According to r²SCAN, Ir2AgB2 in I4/mmm has a R at λ = 450 nm of 60 %, a R at λ = 550 nm of 56 %, a R at λ = 633 nm of 59 % and a R at λ = 650 nm of 59 %. According to r²SCAN, PdCoV6 in Pm-3, No. 200 has a R at λ = 450 nm of 60 %, a R at λ = 550 nm of 68 %, a R at λ = 633 nm of 73 % and a R at λ = 650 nm of 73 %. According to r²SCAN, Bi2Ag3Pd4 in P-3m1, No. 164 has a R at λ = 450 nm of 47 %, a R at λ = 550 nm of 52 %, a R at λ = 633 nm of 53 % and a R at λ = 650 nm of 54 %. At the r²SCAN level, Zn2Co3La in P6/mmm, No. 191 shows a R at λ = 450 nm of 52 %, a R at λ = 550 nm of 53 %, a R at λ = 633 nm of 52 % and a R at λ = 650 nm of 53 %.